First-principles data

crystal & system & theory & remark & charge state with minimum formation energy at the GaN VBM [e] & thermodynamically stable charge state at E_F = E_CBM in GaN [e] \\
\hline
O interstitial near where HfO₂ meets the (0001) face of GaN & 1.0 Å into the amorphous HfO2 from interface 1, the Ga face, (0001), of GaN against HfO2, bonded to 2 Ga + 1 N at charge +2, bonded to 1 Ga + 2 Hf at charge -2 & HSE & one site in one model; shallow levels aren't counted; includes a wider rearrangement of the stack; the defect moves or rebonds away from this site; its depth differs with its charge & 2 & -2 \\